Crystal; Symmetry; Functional; Result
BaLaPt2As2; P-3m1; r2SCAN; "per-atom electron population of the occupied Pt(5d) states 9.1; mean energy of the filled platinum 5d states measured from the Fermi level -3.05 eV; per-atom electron population of the occupied As(4s) states 1.6; mean energy of the filled arsenic 4s states measured from the Fermi level -11.06 eV; per-atom electron population of the occupied As(4p) states 4.0; mean energy of the filled arsenic 4p states measured from the Fermi level -3.05 eV"
Mn2Fe3Al3; Immm; r2SCAN; "per-atom electron population of the occupied Mn(3d) states 5.7; mean energy of the filled manganese 3d states measured from the Fermi level -2.68 eV; per-atom electron population of the occupied Fe(3d) states 6.8; mean energy of the filled iron 3d states measured from the Fermi level -2.57 eV; per-atom electron population of the occupied Al(3p) states 2.6; mean energy of the filled aluminum 3p states measured from the Fermi level -3.82 eV"
Ra2CmMoO6; I4/mmm; r²SCAN+U; "Cm 6d orbital occupancy per atom 1.4; center of gravity of occupied Cm 6d states relative to the valence band edge E_v -4.40 eV; Cm 5f orbital occupancy per atom 7.1; center of gravity of occupied Cm 5f states relative to the valence band edge E_v -1.79 eV; per-atom electron population of the occupied Mo(4d) states 3.5; normalized first moment of the occupied Mo 4d projected density of states about the VBM -4.94 eV"
Sr2Pd4AgGa3; P-4m2; r2SCAN; "per-atom electron population of the occupied Ga(4p) states 2.3; mean energy of the filled gallium 4p states measured from the Fermi level -2.67 eV"
BaPdPtIn2; P4/nmm; r2SCAN; "per-atom electron population of the occupied In(5s) states 1.4; mean energy of the filled indium 5s states measured from the Fermi level -5.54 eV; per-atom electron population of the occupied In(5p) states 2.1; mean energy of the filled indium 5p states measured from the Fermi level -2.68 eV"
C32H26N2O2S4; P-1; r²SCAN+rVV10; "per-atom electron population of the occupied N(2p) states 3.0; normalized first moment of the occupied N 2p projected density of states about the VBM -6.77 eV; per-atom electron population of the occupied S(3p) states 4.0; normalized first moment of the occupied S 3p projected density of states about the VBM -3.31 eV"
RbCu2MoBr8; P-1; r²SCAN+U+rVV10; "per-atom electron population of the occupied Br(4p) states 5.4; normalized first moment of the occupied Br 4p projected density of states about the VBM -2.16 eV"
TlGaSnSe3; Cmcm; r²SCAN+rVV10; "per-atom electron population of the occupied Tl(6s) states 1.9; mean energy of the filled thallium 6s states measured from the Fermi level -5.52 eV; per-atom electron population of the occupied Tl(6p) states 0.9; per-atom electron population of the occupied Ga(4s) states 1.1; mean energy of the filled gallium 4s states measured from the Fermi level -8.14 eV; per-atom electron population of the occupied Ga(4p) states 1.7"
Zr6MnAs2; P-62m; r2SCAN; "per-atom electron population of the occupied As(4p) states 3.8; mean energy of the filled arsenic 4p states measured from the Fermi level -3.80 eV"
K2AcPuO6; P21/c; r²SCAN+U; "per-atom electron population of the occupied Pu(6d) states 1.7; normalized first moment of the occupied Pu 6d projected density of states about the VBM -2.89 eV; per-atom electron population of the occupied Pu(5f) states 4.7; normalized first moment of the occupied Pu 5f projected density of states about the VBM -1.75 eV; per-atom electron population of the occupied O(2p) states 4.6; normalized first moment of the occupied O 2p projected density of states about the VBM -1.71 eV"
Cu7Zn; Fm-3m; r2SCAN; "per-atom electron population of the occupied Cu(3d) states 9.8; mean energy of the filled copper 3d states measured from the Fermi level -3.12 eV; per-atom electron population of the occupied Zn(3d) states 10; mean energy of the filled zinc 3d states measured from the Fermi level -7.76 eV"
LaCrTiO6; P-31c; r²SCAN+U; "per-atom electron population of the occupied Ti(3d) states 1.9; normalized first moment of the occupied Ti 3d projected density of states about the VBM -3.60 eV; per-atom electron population of the occupied O(2p) states 4.8; normalized first moment of the occupied O 2p projected density of states about the VBM -2.73 eV"
CoRh3Pt2; C2/m; r2SCAN; "per-atom electron population of the occupied Co(3d) states 7.6; mean energy of the filled cobalt 3d states measured from the Fermi level -2.85 eV; per-atom electron population of the occupied Rh(4d) states 8.2; mean energy of the filled rhodium 4d states measured from the Fermi level -2.91 eV; per-atom electron population of the occupied Pt(5d) states 8.9; mean energy of the filled platinum 5d states measured from the Fermi level -3.86 eV"
YbCo6Ge6; P6/mmm; r2SCAN; "per-atom electron population of the occupied Ge(4s) states 1.4; mean energy of the filled germanium 4s states measured from the Fermi level -9.34 eV; per-atom electron population of the occupied Ge(4p) states 2.8; mean energy of the filled germanium 4p states measured from the Fermi level -4.20 eV"
Sc2SiSb; Cmcm; r2SCAN; "per-atom electron population of the occupied Sb(5p) states 3.9; mean energy of the filled antimony 5p states measured from the Fermi level -2.65 eV"
BaPd3Sn2; P6mm; r2SCAN; "per-atom electron population of the occupied Sn(5p) states 2.9; mean energy of the filled tin 5p states measured from the Fermi level -3.38 eV"
Sc2CoB6; Pbam; r2SCAN; "per-atom electron population of the occupied Sc(3d) states 1.8; mean energy of the filled scandium 3d states measured from the Fermi level -3.45 eV; per-atom electron population of the occupied Co(3d) states 7.7; mean energy of the filled cobalt 3d states measured from the Fermi level -2.67 eV; per-atom electron population of the occupied B(2p) states 2.6; mean energy of the filled boron 2p states measured from the Fermi level -4.64 eV"
Mn2Fe3Sb(PO4)6; R3; r²SCAN+U; "per-atom electron population of the occupied Mn(3d) states 5.1; normalized first moment of the occupied Mn 3d projected density of states about the VBM -2.09 eV; per-atom electron population of the occupied Fe(3d) states 5.6; normalized first moment of the occupied Fe 3d projected density of states about the VBM -6.09 eV; per-atom electron population of the occupied Sb(5s) states 0.7; normalized first moment of the occupied Sb 5s projected density of states about the VBM -10.91 eV"
In5Sn4Bi2; C2/m; r2SCAN; "per-atom electron population of the occupied In(5s) states 1.3; mean energy of the filled indium 5s states measured from the Fermi level -4.67 eV; per-atom electron population of the occupied In(5p) states 1.7; mean energy of the filled indium 5p states measured from the Fermi level -3.62 eV; per-atom electron population of the occupied Sn(5s) states 1.6; mean energy of the filled tin 5s states measured from the Fermi level -6.59 eV"
BaCuAuGe2; I-4m2; r2SCAN; "per-atom electron population of the occupied Ge(4s) states 1.6; mean energy of the filled germanium 4s states measured from the Fermi level -8.38 eV; per-atom electron population of the occupied Ge(4p) states 3.3; mean energy of the filled germanium 4p states measured from the Fermi level -2.77 eV"
CuAuSbTe; R-3m; r2SCAN; "per-atom electron population of the occupied Cu(3d) states 9.7; mean energy of the filled copper 3d states measured from the Fermi level -2.80 eV; per-atom electron population of the occupied Au(5d) states 9.6; mean energy of the filled gold 5d states measured from the Fermi level -4.97 eV; per-atom electron population of the occupied Sb(5s) states 1.9; mean energy of the filled antimony 5s states measured from the Fermi level -9.12 eV"
clinoatacamite Cu2(OH)3Cl; -; r²SCAN+U; "per-atom electron population of the occupied Cl(3p) states 5.6; normalized first moment of the occupied Cl 3p projected density of states about the VBM -1.62 eV"
SrPt2AlSn; P4/nmm; r2SCAN; "per-atom electron population of the occupied Pt(5d) states 9.2; mean energy of the filled platinum 5d states measured from the Fermi level -3.54 eV; per-atom electron population of the occupied Al(3p) states 2.2; mean energy of the filled aluminum 3p states measured from the Fermi level -3.31 eV; per-atom electron population of the occupied Sn(5s) states 1.5; mean energy of the filled tin 5s states measured from the Fermi level -7.89 eV"
BaPdInSn2; I4mm; r2SCAN; "per-atom electron population of the occupied In(5p) states 2.2; mean energy of the filled indium 5p states measured from the Fermi level -2.73 eV; per-atom electron population of the occupied Sn(5s) states 1.5; mean energy of the filled tin 5s states measured from the Fermi level -7.01 eV; per-atom electron population of the occupied Sn(5p) states 2.8; mean energy of the filled tin 5p states measured from the Fermi level -2.55 eV"
HfZr2Fe9; R-3m; r2SCAN; "per-atom electron population of the occupied Hf(5d) states 3.1; mean energy of the filled hafnium 5d states measured from the Fermi level -2.42 eV; per-atom electron population of the occupied Zr(4d) states 3.2; mean energy of the filled zirconium 4d states measured from the Fermi level -2.31 eV; per-atom electron population of the occupied Fe(3d) states 6.8; mean energy of the filled iron 3d states measured from the Fermi level -2.47 eV"
C8H12N2NiO4S; Pmc2_1; r²SCAN+rVV10; "per-atom electron population of the occupied C(2p) states 2.9; normalized first moment of the occupied C 2p projected density of states about the VBM -4.67 eV; per-atom electron population of the occupied O(2p) states 4.9; normalized first moment of the occupied O 2p projected density of states about the VBM -4.04 eV; per-atom electron population of the occupied S(3p) states 1.2; normalized first moment of the occupied S 3p projected density of states about the VBM -7.22 eV"
C15H14BrCuN3O2; P-1; r²SCAN+rVV10; "per-atom electron population of the occupied C(2p) states 2.7; normalized first moment of the occupied C 2p projected density of states about the VBM -5.26 eV; per-atom electron population of the occupied O(2p) states 4.7; normalized first moment of the occupied O 2p projected density of states about the VBM -3.95 eV; per-atom electron population of the occupied Br(4p) states 5.6; normalized first moment of the occupied Br 4p projected density of states about the VBM -1.66 eV"
Ag3Cl3F; Cmcm; r²SCAN+rVV10; "per-atom electron population of the occupied Ag(4d) states 9.7; mean energy of the filled silver 4d states measured from the Fermi level -2.52 eV; per-atom electron population of the occupied Cl(3p) states 5.5; mean energy of the filled chlorine 3p states measured from the Fermi level -3.32 eV; per-atom electron population of the occupied F(2p) states 5.7; mean energy of the filled fluorine 2p states measured from the Fermi level -3.45 eV"
Y7Ir2Se2; Imm2; r2SCAN; "per-atom electron population of the occupied Y(4d) states 2.0; mean energy of the filled yttrium 4d states measured from the Fermi level -2.09 eV; per-atom electron population of the occupied Ir(5d) states 8.1; mean energy of the filled iridium 5d states measured from the Fermi level -2.71 eV; per-atom electron population of the occupied Se(4p) states 4.7; mean energy of the filled selenium 4p states measured from the Fermi level -4.55 eV"
Zr3NbZn2; Cmmm; r2SCAN; "per-atom electron population of the occupied Zr(4d) states 3.3; mean energy of the filled zirconium 4d states measured from the Fermi level -1.49 eV; per-atom electron population of the occupied Nb(4d) states 4.5; mean energy of the filled niobium 4d states measured from the Fermi level -1.27 eV; per-atom electron population of the occupied Zn(3d) states 9.9; mean energy of the filled zinc 3d states measured from the Fermi level -7.12 eV"
Cu5Au6Ga; Immm; r2SCAN; "per-atom electron population of the occupied Ga(4p) states 2.6; mean energy of the filled gallium 4p states measured from the Fermi level -4.47 eV"
HfPdGa; P-62m; r2SCAN; "per-atom electron population of the occupied Ga(4p) states 2.4; mean energy of the filled gallium 4p states measured from the Fermi level -3.20 eV"